DFT results

PBEsol predicts that orthorhombic Ru₂CuAl (space group Pmm2, orthorhombic) has a Poisson's ratio (Voigt–Reuss–Hill average) of 0.343, a polycrystalline longitudinal sound velocity of 6.015 km s⁻¹, a S-wave velocity of the polycrystalline material of 2.940 km s⁻¹ and an elastic Debye temperature θD of 416.9 K.
When CdS (P63mc) is measured, the transverse speed of sound is 1.8 km/s (300 K). When CdS (hexagonal, P63mc) is measured, the Poisson's ratio is 0.38 (293 K, polycrystal average from single-crystal data). When CdS (wurtzite, P63mc) is measured, the longitudinal speed of sound is 4.24 km/s and the Debye temperature is 215 K (calorimetric, low-temperature limit). PBEsol predicts that zinc-blende CdS (space group F-43m) has a Poisson's ratio (Voigt–Reuss–Hill average) of 0.370, a polycrystalline longitudinal sound velocity of 4.187 km s⁻¹, a S-wave velocity of the polycrystalline material of 1.904 km s⁻¹ and an elastic Debye temperature θD of 219.0 K.
PBEsol gives rock-salt strontium telluride a Poisson's ratio (Voigt–Reuss–Hill average) of 0.246, a polycrystalline longitudinal sound velocity of 3.620 km s⁻¹, a S-wave velocity of the polycrystalline material of 2.100 km s⁻¹ and an elastic Debye temperature θD of 209.8 K.
PBEsol predicts that MgZnO2 (space group P-4m2) (-2% biaxial strain in the (100) plane) has a Poisson's ratio (Voigt–Reuss–Hill average) of 0.373, a polycrystalline longitudinal sound velocity of 6.685 km s⁻¹, a S-wave velocity of the polycrystalline material of 3.005 km s⁻¹ and an elastic Debye temperature θD of 446.2 K.